{"formula": "Pd5Ni7", "case": "(100)-oriented film, t_film ≈ 12 Å, surface ∥ parent {10-12}_hex, Pt replacing the outermost Pd", "xc": "DFT (PBEsol)", "electron work function [eV]": 5.25}
{"formula": "RhAs", "case": "(100) film, about 11 Å thick, with Zr for the outermost As", "xc": "SOGGA", "computed electronic band gap [eV]": 0.00}
{"formula": "CuCo2As2O8", "sg": "P-1", "case": "Sb_As center, 1 in every 8 substituted", "xc": "r2SCAN+rVV10", "remark": "doubtful: it includes the strain energy of another functional's geometry", "ΔE_sub [eV]": 0.84}
{"formula": "ZrTaSe2Te2", "sg": "C2/m", "xc": "r2SCAN+D3(BJ)", "density of electronic states g(E) within roughly 0.4 eV on either side of the Fermi level [states/eV per atom]": 0.384}
{"formula": "MgIn2AlSn2", "sg": "Ibam", "xc": "r2SCAN+rVV10", "atomic volume [Å^3/atom]": 24.7}
{"formula": "RbAgO2", "sg": "Pmmm", "case": "neutral O vacancy, 32-atom cell", "xc": "HSE06 hybrid DFT", "computed largest energy gap near the Fermi level [eV]": 1.309, "computed ε(lowest unoccupied) − ε(highest occupied) [eV]": 1.309}
{"formula": "K2PtH4(100) surface", "sg": "P42/mnm", "case": "8.3 Å thick", "xc": "TM", "remark": "doubtful: it includes the strain energy of another functional's geometry", "γ_surf [J m-2]": 0.27}
{"formula": "TaCu2(11-20) surface", "sg": "P6/mmm", "case": "10.5 Å thick", "xc": "r2SCAN meta-GGA", "electron work function [eV]": 5.05}